Compound  Symmetry  Case  Functional  Remark  Result
WHfN  P3m1, no. 156  -  GGA-PBEsol  -  density of states within about 0.2 eV of the Fermi level 0.294 states/eV per atom; mean Fermi velocity 6.525 10⁵ m/s; shear modulus (Hill average) 136.2 GPa; Young's modulus (Hill average) 348.4 GPa; elastic constant C11 453.8 GPa; elastic constant C12 122.6 GPa
Li2GeZrSe4  P2/m  Cl on the Se site (next to 1 Ge, 3 Li and 2 Zr), 1/16 substitution  vdW-DF3-opt2  -  calculated widest gap near the Fermi level 0.202 eV; calculated gap between filled and empty levels 0.000 eV
HgAuRbS<sub>2</sub>  P-1, no. 2  As<sub>S</sub>, 1 in 12  r²SCAN  doubtful  net spin moment of the cell 1 μB
Ge<sub>2</sub>Si  C2, no. 5  neutral V<sub>Ge</sub> (site 2 of 4), 24-atom cell  WC  -  calculated gap between filled and empty levels 0.000 eV